Calculated properties

a calculation of effective masses (r2SCAN on HSE06's structure, without spin-orbit coupling) gives β-NaFeO2-type ZnGeN2 a m*_DOS,e of 0.20 m₀, a hole DOS mass of 1.74 m₀, an avg. mh* of 1.37 m₀, a closest approach in energy of the next band to the lowest conduction band in the vicinity of the CBM of 2.43 eV, an effective electron mass mn* in the direction of lowest mass of 0.20 m₀ and a maximum directional electron effective mass of 0.22 m₀. DFT (r2SCAN) predicts that HgPbO2 in R-3m has a m*_DOS,e of 1.43 m₀, a hole DOS mass of 6.32 m₀, a r²SCAN mean hole effective mass mh* of 1.29 m₀, a closest approach in energy of the next band to the lowest conduction band in the vicinity of the CBM of 1.40 eV, an effective electron mass mn* in the direction of lowest mass of 0.42 m₀ and a maximum directional electron effective mass of 0.44 m₀.